Computed values

When a 2D sheet of ordered In₀.₅Ga₀.₅Se is calculated with LDA (remark: doubtful), the electron affinity is 4.51 eV.